Calculated properties

PBEsol gives a Ga2BaAs2(010) slab in No. 14 (d_slab = 9.9 Å) an E_vac − E_VBM of 3.4 eV.

PBE+D3(BJ) predicts that a 2D form of Ga2SeS in No. 156 (3 monolayers) (remark: doubtful) has an E_vac − E_VBM of 5.1 eV.

HSE06@PBE gives a 2D form of WSeTe in No. 164 (2 monolayers) an E_vac − E_VBM of 4.2 eV.

PBEsol+D3 predicts that an AlIn3P4(11-20) slab in No. 156 (d_slab = 6.1 Å) has an E_vac − E_VBM of 5.4 eV.

HSE06@PBE gives an Al4PAs3(010) slab in No. 8 (d_slab = 4.0 Å) an E_vac − E_VBM of 6.2 eV.

PBEsol gives the (11-20) surface of In4AlP3Sb2 in R3m (8.6 Å film) an E_vac − E_VBM of 5.0 eV.

HSE06 gives a (110)-oriented film of SnTiS4 (about 8 Å thick, orientation given in the ordered crystal's axes, with tellurium in place of the outermost sulfur) an E_vac − E_VBM of 6.0 eV.

PBE predicts that a (110)-oriented film of KCl (thickness ~9 Å, Na replacing the outermost K atoms) has an E_vac − E_VBM of 6.3 eV.

PBEsol gives a Bi3Sb(010) slab in No. 8 (d_slab = 9.1 Å) an E_vac − E_VBM of 4.3 eV.

SCAN gives the (11-20) surface of Ga3AlP3As in R3m (5.8 Å film) an E_vac − E_VBM of 5.6 eV.

rSCAN predicts that the (100) surface of GeSiO4 in Cmmm (15.3 Å film) has an E_vac − E_VBM of 8.4 eV.

SCAN predicts that a CsI3(010) slab in No. 62 (d_slab = 6.8 Å) has an E_vac − E_VBM of 6.0 eV.

As measured, GaN (P63mc) has an ionisation energy of 7.5 eV (p-type; sum of electron affinity and band gap). PBEsol+D3(BJ) predicts that the (110) surface of zinc-blende GaN in F-43m (9.5 Å film) has an E_vac − E_VBM of 5.7 eV.

PBEsol predicts that a neutral Se-on-S antisite in a sheet of MoSSe (36-atom cell) (remark: doubtful) has an E_vac − E_VBM of 5.3 eV.

PBEsol gives a chalcopyrite ZnSiP2(110) slab in No. 122 (d_slab = 3.8 Å) an E_vac − E_VBM of 5.9 eV.

PBEsol gives a TiZrO4(001) slab in No. 88 (d_slab = 5.2 Å) an E_vac − E_VBM of 7.4 eV.

PBE gives an AlInPSb(11-20) slab in No. 160 (d_slab = 8.6 Å) an E_vac − E_VBM of 5.1 eV.

PBE+D4 predicts that a GaInN2(11-20) slab in No. 156 (d_slab = 10.1 Å) has an E_vac − E_VBM of 5.4 eV.

LDA predicts that a sheet of AlOCl in Pmmn (1 layer) has an E_vac − E_VBM of 7.9 eV.

When Bi2Te3 (R-3m) is measured, the ionisation energy is 5.3 eV (photoemission threshold). PBE+D4 gives a sheet of Bi2Te3 in R-3m (3 layers) an E_vac − E_VBM of 4.9 eV.

PBE gives the (100) surface of In5P2As2Sb in I-4m2 (4.3 Å film) an E_vac − E_VBM of 4.7 eV.

r²SCAN predicts that the (11-20) surface of RbTiPBr2 in P-6m2 (8.4 Å film) has an E_vac − E_VBM of 4.5 eV.

r²SCAN gives a Ga2InSb3(010) slab in No. 8 (d_slab = 13.5 Å) an E_vac − E_VBM of 4.7 eV.

r²SCAN gives a GeCSi6(010) slab in No. 8 (d_slab = 7.3 Å) an E_vac − E_VBM of 5.1 eV.